Crystal & Symmetry & Case & Method & Ionization energy [eV] \\
\hline
(001) β-copper pyrophosphate surface & - & half a layer of Cu termination above 2 O, from the bulk band edges & DFT-HSE06 & 8.32 \\
α-V2O5 & Pmmn & (001) surface, ending in O over V, from the bulk band edges & DFT-HSE06 & 9.64 \\
(110) fluorite-type barium chloride surface & - & BaCl2 termination above BaCl2, from the bulk band edges & DFT-HSE06 & 7.51 \\
(111) Ba2LaO6Ta surface & C2/m & O termination above O and O, from the bulk band edges & DFT-HSE06 & 6.29 \\